Simulation summary

TaTi₃Mo₅ in Cm, no. 8
functional: DFT (PBEsol)
cell volume per atom: 15.7 Å³/atom

Ti₄As₃ in I4̄3d, no. 220, Sc-for-Ti substitution (Sc_Ti), 1 out of 16
functional: HISS
N(E) within ~0.4 eV of EF: 0.505 states/eV per atom

Y₃ScO₆ in R3̄, no. 148
functional: OFR2
calculated bandgap: 4.63 eV

ordered PdSe₀.₅S₁.₅ in P2₁, no. 4, Te-for-Se substitution (Te_Se), 1 out of 4
functional: hybrid DFT (HSE06)
N(E) within ~0.4 eV of EF: 0.023 states/eV per atom

ScPtGa in Pnma, no. 62, Zr-for-Sc substitution (Zr_Sc), 1 out of 8
functional: DFT (PBEsol)
substitutional energy: 0.38 eV

MgRh4Ge6 in I-42m, neutral Ge vacancy (site 2 of 2), 33-atom cell, from the pure elements
functional: DFT (PBEsol)
E_form: 2.36 eV

B8 aluminum monophosphide, Ge-for-Al substitution (Ge_Al), 1 out of 36
functional: hybrid DFT (HSE06)
remark: doubtful
N(E) within ~0.4 eV of EF: 0.145 states/eV per atom

RbHgSbSe₃ in P2₁/c, no. 14, In-for-Hg substitution (In_Hg), 1 out of 4
functional: DFT (r2SCAN)
remark: doubtful: the k-mesh, or the interpolation on it, may be too coarse
unit-cell edge length a: 7.838 Å
b lattice parameter: 11.62 Å
lattice constant c: 8.945 Å

Ca₄FeO₅(110) in I4/m, no. 87, 10.4-Å-thick slab
functional: PET-OMat-S (machine-learned potential)
surface formation energy: 1.08 J/m2

MgPt₅P in P4/mmm, no. 123, Pb-for-Mg substitution (Pb_Mg), 1 out of 4
functional: SOGGA
N(E) within ~0.4 eV of EF: 0.321 states/eV per atom

D019 yttrium trialuminide in P6₃/mmc, no. 194, Si-for-Al substitution (Si_Al), 1 out of 18
functional: DFT (r2SCAN)
substitutional energy: -0.03 eV

Tl₂Cu₂SnSe₄(110) in Fmm2, no. 42, 8.0-Å-thick slab
functional: DFT (PBEsol)
valence band maximum below the vacuum level: 5.19 eV

YInBi₂, (110) surface slab, ~9 Å thick
functional: DFT-LDA
workfunction: 4.05 eV

CoCr₂Te₄, (001) surface slab, roughly 12 angstroms thick, using the ordered phase's crystallographic axes, outermost tellurium atoms replaced by selenium
functional: MVS
magnetization M: 1.02 Bohr magnetons per atom

Rb₂CuF₅ in P4/mmm, no. 123
functional: hybrid DFT (HSE06)
calculated widest gap in the density of states around EF: 3.792 eV
calculated ε(lowest unoccupied) − ε(highest occupied): 3.576 eV
maximum local spin moment: 1.276 μ_B

Sc₂ZrNiAu₂Al₃, (010) surface slab, film thickness ca. 12 Å, Miller–Bravais indices {10-10} in the hexagonal parent, Ag substitution at the outermost Au positions
functional: DFT-LDA
calculated bandgap: 0.00 eV

La₃SnO₃ in P1̄, no. 2
functional: optB88-vdW
remark: doubtful
N(E) within ~0.4 eV of EF: 0.230 states/eV per atom

AgLi₂AsTe₄ in I4̄2m, no. 121
functional: hybrid DFT (HSE06)
calculated bandgap: 0.77 eV

tetragonal CsAgCl₂, neutral Cu in an interstitial position (Cuᵢ), 32-atom simulation cell
functional: DFT-LDA
remark: doubtful
total magnetization of the cell: 0.001 μ_B
maximum local spin moment: 0.000 μ_B

Y₂TiPd₉ in P4/mmm, no. 123, neutral Pd vacancy defect (v_Pd) (site 4 of 4), 24-atom simulation cell
functional: BLYP
N(E) within ~0.4 eV of EF: 0.347 states/eV per atom

Bi₃AsSe₃(010) in P2₁/m, no. 11, 10.5-Å-thick slab
functional: hybrid DFT (HSE06)
calculated bandgap: 0.49 eV

ordered In₀.₇₅Ga₀.₂₅Te in Cmmm, no. 65, neutral In vacancy defect (v_In) (site 1 of 2), 32-atom simulation cell
functional: hybrid DFT (HSE06)
N(E) within ~0.4 eV of EF: 0.329 states/eV per atom

Pd₃Ni₅Ge₄ in Pm, no. 6
functional: r²SCAN+SOC
N(E) within ~0.4 eV of EF: 0.478 states/eV per atom

Pt₃In₈Ga in Pm3̄m, no. 221
functional: DFT (r2SCAN)
unit-cell edge length a: 6.448 Å
mass density: 9.748 g/cm3
average nearest-neighbor distance: 2.781 Å
minimum nearest-neighbour distance: 2.776 Å